| Formula | Symmetry | Case | Functional | Calculated band gap [eV] |
|---|---|---|---|---|
| SrLa2SnO6 | P21/c | (001) surface, 9.0 Å film | r2SCAN+D3(BJ) | 2.5 |
| Bi2IBr5 | P1 | - | rVV10 | 2.3 |
| Pd4Si | - | (101) film, about 9 Å thick, with Pt for the outermost Pd | DFT-HSE06 | 0.0 |
| Y-Rh-Au compound Y$_3$Rh$_2$Au$_3$ | - | (10$\bar{1}$0) thin film, ~12 Å thick, indexed on the ordered crystal's axes | DFT-HSE06 | 0.0 |
| ordered FeSi$_{0.25}$Ge$_{0.75}$ | R3, rhombohedral | - | DFT-HSE06 | 0.0 |
| Fe-Pt-Ga compound FePt$_3$Ga | C2/c, monoclinic | (001) surface plane, d$_{slab}$ = 4.4 Å | DFT-HSE06 | 0.0 |
| Hf$_6$C$_5$O | C2/m, monoclinic | - | HSEsol | 0.0 |
| Ca-Pt-Ga compound CaPtGa$_2$ | Cmcm, orthorhombic | (001) surface plane, d$_{slab}$ = 13.8 Å | DFT-HSE06 | 0.0 |